At the phonons alone in r2SCAN, at 300 K level, Sc8InS4 [I4/m] shows a mean free path of electrons at 300 K in r2SCAN of 8.4 nm.
At the phonons alone in r2SCAN, at 300 K level, rocksalt ZrN [Fm-3m] shows a mean free path of electrons at 300 K in r2SCAN of 4.8 nm.
At the phonons alone in r2SCAN, at 300 K level, monoclinic Ti5VC5 [C2/m] shows a mean free path of electrons at 300 K in r2SCAN of 5.7 nm.
According to phonons alone in r2SCAN, at 300 K, rhombohedral MgPt3Ga3 [R-3] has a mean free path of electrons at 300 K in r2SCAN of 10.1 nm.